DFT results

compound & space group & case & functional & result \\
\hline
BaAu2Si & P63/mmc, hexagonal & - & DFT-r2SCAN & formation energy -0.49 eV/atom \\
SrBi2O4 & C2/m, monoclinic & (100)-plane biaxial strain: -2% & rev-vdW-DF2 & m_e* 0.51 m0 \\